First-principles data

Q: What does HSE06 give for In2GaPAs2 in Pm?
A: The theoretical energy band gap is 0.63 eV.

Q: What does mBEEF give for CeIrAl4Ge2 in P4/mmm (remark: doubtful)?
A: The volume per atom is 18.3 Å^3/atom.

Task: estimate the r²SCAN+rVV10 result for Cl6CrInSn in #143.
Answer: volume per atom 24.7 Å^3/atom

Q: What does HSE06 give for HfO2 (hafnium oxide) in #31 (under +3.38% shear between [100] and [010])?
A: The conduction-band effective mass is 1.02 m0.

Task: estimate the HSE06+D3 result for C8H2F4O4 in C2/m (at 4.5 GPa).
Answer: theoretical energy band gap 5.18 eV

Q: What does HSE06 give for F6FeRb in #166 (magnetic configuration: parallel)?
A: The maximum local spin moment is 2.757 Bohr magnetons.

Task: estimate the PBEsol result for CsPO2 in P3121 (remark: without LO-TO splitting).
Answer: top zone-centre optical mode 1093 cm^-1

Q: What does BLYP give for Co4IrZr in #216?
A: The magnetic moment is 1.00 Bohr magnetons per atom.

Q: What does rev-vdW-DF2 give for Co4Mn3Pt in #115 (remark: doubtful: it includes the strain energy of another functional's geometry)?
A: The formation energy is 0.04 eV atom⁻¹.

Task: estimate the WC result for Cu2Mg3PtY3 in #189 (remark: doubtful: it includes the strain energy of another functional's geometry).
Answer: formation energy -0.43 eV atom⁻¹

Task: estimate the LDA result for α-ThSi2-type lanthanum disilicide in #141.
Answer: average DOS within approximately ±0.2 eV of the Fermi level 0.520 states/eV per atom

Task: estimate the TASK result for Mn3WO6 in R-3 (remark: not the ground state).
Answer: magnetic moment 1.50 Bohr magnetons per atom

Task: estimate the PBEsol result for AgPtZn7 in #42.
Answer: bulk elastic modulus 119 GPa

Task: estimate the r²SCAN+D3(BJ) result for C2N2Te3 in #62 (+3.6% biaxial strain parallel to (100), zero out-of-plane strain).
Answer: strain energy per atom 4.975 meV/atom and avg. in-plane stress (+ = tension) 0.761 GPa

Task: estimate the PBEsol result for CoH5La in #71.
Answer: volume per atom 8.5 Å^3/atom

Q: What does HSE06 give for Fe3PbTe2 in #194?
A: The theoretical energy band gap is 0.00 eV.

Task: estimate the PBEsol result for Ti4GaC2S in P-6m2.
Answer: average DOS within approximately ±0.2 eV of the Fermi level 0.287 states/eV per atom, Hill-averaged shear modulus GH 130.8 GPa, VRH Young's modulus 311.1 GPa, C11 342.6 GPa, C12 76.95 GPa and C13 87.20 GPa

Q: What does HSE06+D3(BJ) give for In2Ga2Se3Te3 in P2/m?
A: The theoretical energy band gap is 0.00 eV.

Task: estimate the PBEsol result for ordered CsCd0.5Zn0.5F3 in #123 (P4/mmm chemical order, 67% hetero-pairs).
Answer: volume per atom 16.3 Å^3/atom

Task: estimate the HSE06+D3 result for C2HgN2Se2 in #12 (at 2 GPa).
Answer: maximum first-shell bond length around carbon 1.164 angstrom and ΔV/V0 -13.41 %

Task: estimate the PET-MAD-S 1.6 (machine-learned potential) result for Te6TiWZr in #163 (remark: doubtful: it includes the strain energy of another functional's geometry).
Answer: formation energy -0.57 eV atom⁻¹

Task: estimate the PBEsol result for ordered RuPSe0.5S0.5 in #2 (P-1 chemical order, 64% hetero-pairs).
Answer: volume per atom 15.4 Å^3/atom

Task: estimate the MACE-MPA-0 (machine-learned potential) result for Al2B2NiV2 in #65 (-3% biaxial strain parallel to (001), zero out-of-plane strain).
Answer: strain energy per atom 28.29 meV/atom and avg. in-plane stress (+ = tension) -14.73 GPa

Q: What does mTASK give for CdHgS2 in Pna21 (+0.75% biaxial strain in the (001) plane)?
A: The hole effective mass (harmonic mean over directions) is 0.357 m0.